Calculated properties

| Crystal | Case | Functional | Remark | Lowest single-hop barrier (charge -1, H moves among the metals) [eV] |
|---|---|---|---|---|
| H_i in amorphous InGaZnO$_{4}$ with a low mass density of 5.53 g/cm³ | mean over 3 sites with 1 Ga around the site | HSE06 | a learned potential made the glass; not checked against measurements; in r2SCAN it would probably ionise first at some sites | 0.97 |